r2SCAN+rVV10 predicts that the reaction HfCp(NMe2)3 → Hf(C5H5)(NMe2)2* + NMe2* (HfCp(NMe2)3 = (cyclopentadienyl)tris(dimethylamido)hafnium) on bare C54-TiSi2(001) (1.57 nm² cell) (remark: other bonds change too; the slab has a lower form) has a Hf-N distance at the transition state (a bond that the reaction breaks) of 3.75 Å, a lower bound on the transition state's imaginary frequency of 164 cm-1 and a zero-point correction to the transition-state energy (relative to the separated reactants) of 0.07 eV. binary-encounter-Bethe (BEB) theory on Hartree-Fock orbitals with an ωB97M-V threshold gives gaseous MoO2I2 (name: diiododioxomolybdenum) (remark: not checked against measurements; Hartree-Fock's electronic state may differ from DFT's) a peak total electron-impact ionization cross section of 15.1 Å² and an electron energy at the peak of the ionization cross section of 69 eV.